Computed values

| Crystal | Symmetry | System | Functional | Remark | Isotropic ²⁷Al hyperfine coupling a [MHz] | Axial ²⁷Al hyperfine coupling b (A∥ = a + 2b) [MHz] |
|---|---|---|---|---|---|---|
| AlN (aluminum nitride) | - | Ca–Hf complex (Ca_Al–Hf_Al), charge -1, spin 1/2, about C1 symmetry, nucleus: Al with 4 N at 1.81 to 1.90 Å, 3.29 Å from the atom with the most spin | DD-PBE0 on HSE06 geometries | the isotropic part lacks core polarization | 34.6 | 1.67 |
| alpha-alumina | R-3c, No. 167 | Os on the Al site, charge -2, spin 1/2, about C1 symmetry, nucleus: Al with 6 O at 1.74 to 2.05 Å, 3.53 Å from the atom with the most spin | DD-PBE0 on HSE06 geometries | this charge is never the stable one; the isotropic part lacks core polarization | 4.63 | 0.81 |